Computed values

WMo2VTe8 [Pmm2], neutral V-on-Te antisite (site 2 of 4), 24-atom cell / rVV10 / density of states within about 0.4 eV of the Fermi level: 0.478 states/eV per atom